Calculated properties

DD-PBE0 on HSE06 geometries run on wurtzite AlN (space group P63mc), Hf on Al's site next to O on N's site, charge +1, spin 1/2, about C1 symmetry, nucleus: Al with 3 N at 1.89 to 1.90 Å and 1 O at 2.02 Å, 2.97 Å from the atom with the most spin (remark: the isotropic part lacks core polarization) finished: isotropic ²⁷Al HFCC = 86.3 MHz, b(²⁷Al) = (A∥ − A_iso)/2 = 14.1 MHz
DD-PBE0 on HSE06 geometries run on sapphire (alumina), Co_i center, charge 0, spin 1/2, about C1 symmetry, nucleus: Al with 5 O at 1.83 to 1.99 Å, 2.38 Å from the atom with the most spin (remark: this charge is never the stable one; the isotropic part lacks core polarization) finished: isotropic ²⁷Al HFCC = -34.6 MHz, b(²⁷Al) = (A∥ − A_iso)/2 = -0.66 MHz